Simulation summary

r²SCAN on HSE06 geometries gives a defect pair of a Si-on-Hf substitution and an interstitial H atom in monoclinic HfO₂ (charge 0, spin 1/2, about C1 symmetry, nucleus: O with 1 H at 1.00 Å and 3 Hf at 2.16 to 2.23 Å, 2.89 Å from the atom with the most spin) (remark: this charge is never the stable one; in a test radical the isotropic part was over 25% off the all-electron value) an a_iso(¹⁷O) of -72.6 MHz and an anisotropic part b of the ¹⁷O hyperfine interaction (A∥ = a_iso + 2b) of -15.6 MHz.
PBEsol on HSE06 geometries predicts that a defect pair of an Al-on-Si substitution and a N-on-O substitution in α-quartz SiO₂ [P3₂21] (charge 0, spin 1, about C1 symmetry, nucleus: O with 1 Si at 1.58 Å and 1 Al at 1.70 Å, 2.78 Å from the atom with the most spin) has an a_iso(¹⁷O) of -3.62 MHz, an anisotropic part b of the ¹⁷O hyperfine interaction (A∥ = a_iso + 2b) of -3.31 MHz, an e²qQ/h for ¹⁷O of -3.07 MHz and a site spin magnetisation (Voronoi-cell integration) of 0.042 electrons.
r²SCAN on HSE06 geometries gives a Mg-on-Ga substitution in monoclinic Ga₂O₃ (charge 0, spin 1/2, on the Ga site with 6 O at a mean 2.00 Å, about C1 symmetry, nucleus: O with 3 Ga at 1.85 to 1.93 Å, 2.78 Å from the atom with the most spin) (remark: in a test radical the isotropic part was over 25% off the all-electron value) an a_iso(¹⁷O) of -5.29 MHz and an anisotropic part b of the ¹⁷O hyperfine interaction (A∥ = a_iso + 2b) of -7.19 MHz.
r²SCAN on HSE06 geometries predicts that a P-on-Al substitution in alpha-Al₂O₃ [R3̄c] (charge -1, spin 1/2, about C3 symmetry, nucleus: O with 3 Al at 1.78 to 1.88 Å, 2.62 Å from the atom with the most spin, mean of 3 alike) (remark: in a test radical the isotropic part was over 25% off the all-electron value) has an a_iso(¹⁷O) of -19.4 MHz and an anisotropic part b of the ¹⁷O hyperfine interaction (A∥ = a_iso + 2b) of -4.38 MHz.
r²SCAN on HSE06 geometries gives a defect pair of a N-on-O substitution and a missing O atom in zincite (ZnO) (charge 0, spin 1/2, about Cs symmetry, nucleus: O with 4 Zn at 1.94 to 1.99 Å, 1.94 Å from the atom with the most spin, mean of 2 alike, the lower in isotropic coupling's size of 2 such) (remark: this charge is never the stable one; in a test radical the isotropic part was over 25% off the all-electron value) an a_iso(¹⁷O) of -14.1 MHz and an anisotropic part b of the ¹⁷O hyperfine interaction (A∥ = a_iso + 2b) of -3.48 MHz.
PBEsol on HSE06 geometries predicts that a defect pair of a Hf-on-In substitution and a missing Zn atom in ZnGaInO₄ [P2/m] (Ga and Zn ordered in rows, charge 0, spin 1/2, on the In site with 6 O at a mean 2.19 Å, about C1 symmetry, nucleus: O with 1 Hf at 2.00 Å and 2 In at 2.11 Å, 3.06 Å from the atom with the most spin) (remark: this charge is never the stable one) has an a_iso(¹⁷O) of -10.2 MHz, an anisotropic part b of the ¹⁷O hyperfine interaction (A∥ = a_iso + 2b) of -12.6 MHz and a site spin magnetisation (Voronoi-cell integration) of 0.081 electrons.
r²SCAN on HSE06 geometries predicts that a defect pair of interstitial O and interstitial O in ZrHfO₄ [Pc] (polar orthorhombic phase, Hf and Zr in alternate (001) planes, charge -1, spin 1/2, about C1 symmetry, nucleus: O with 1 O at 2.01 Å, 2 Zr at 2.06 to 2.10 Å and 1 Hf at 2.31 Å, part of the defect, 2.01 Å from the atom with the most spin) (remark: this charge is never the stable one; in a test radical the isotropic part was over 25% off the all-electron value) has an a_iso(¹⁷O) of -98.1 MHz and an anisotropic part b of the ¹⁷O hyperfine interaction (A∥ = a_iso + 2b) of -60.3 MHz.
HSE06 gives an interstitial H atom in alpha-quartz GeO₂ [P3₁21] (charge 0, spin 1/2, about C1 symmetry, nucleus: O with 2 Ge at 1.74 to 1.82 Å, 1.82 Å from the atom with the most spin) (remark: this charge is never the stable one) an a_iso(¹⁷O) of -75.9 MHz, an anisotropic part b of the ¹⁷O hyperfine interaction (A∥ = a_iso + 2b) of -28.5 MHz, a site spin magnetisation (Voronoi-cell integration) of 0.166 electrons, a s-projected spin magnetization within the atom's PAW sphere of 0.009 electrons and a PAW-sphere p spin population of the atom of 0.137 electrons.